{"formula": "YSc4In2N7", "sg": "C2/m", "case": "Pb_{Sc} defect (site 2 of 2), 1 of 8 replaced", "xc": "HLE17", "net spin magnetization integrated over the cell [μ_B]": 1.001, "largest local magnetic moment (spin contribution) [μ_B]": 0.205}
{"formula": "InAl5As5Sb", "sg": "Cm", "case": "Vac_{As}^{0} defect (site 2 of 5), simulation box of 36 atoms", "xc": "HISS", "remark": "doubtful", "net spin magnetization integrated over the cell [μ_B]": 1}
{"formula": "alpha-KB3H8", "case": "C_{B} defect (4-fold site), 1 of 12 replaced", "xc": "rMS-RPBEl", "net spin magnetization integrated over the cell [μ_B]": 1, "largest local magnetic moment (spin contribution) [μ_B]": 0.254}
{"formula": "HgGaAlTe4", "sg": "I-4", "case": "Ge substituting for Al, 1 in 5", "xc": "DFT-r2SCAN", "net spin magnetization integrated over the cell [μ_B]": 1, "largest local magnetic moment (spin contribution) [μ_B]": 0.111}
{"formula": "MnTiF6", "sg": "R-3", "case": "Vac_{Ti}^{0} defect, simulation box of 32 atoms", "xc": "DFT-r2SCAN", "net spin magnetization integrated over the cell [μ_B]": 16, "largest local magnetic moment (spin contribution) [μ_B]": 4.067}
{"formula": "double perovskite Ba2YSbO6", "case": "Mo_{Sb} defect, 1 of 4 replaced", "xc": "PBEsol+SOC", "net spin magnetization integrated over the cell [μ_B]": 0.993, "largest local magnetic moment (spin contribution) [μ_B]": 0.722, "magnitude of the largest atomic orbital magnetic moment [μ_B]": 0.282}
{"formula": "Mo3VSe7Te", "sg": "P3m1", "case": "Sb_{Se} defect (site 7 of 7), with 3.57% antimony", "xc": "HSE06+D3(BJ)", "net spin magnetization integrated over the cell [μ_B]": 3.433, "largest local magnetic moment (spin contribution) [μ_B]": 1.383}
{"formula": "Mg5ZnO6", "sg": "R32", "case": "neutral Mg vacancy (site 1 of 2), 48-atom cell", "xc": "DFT-r2SCAN", "remark": "doubtful", "net spin magnetization integrated over the cell [μ_B]": 0.000}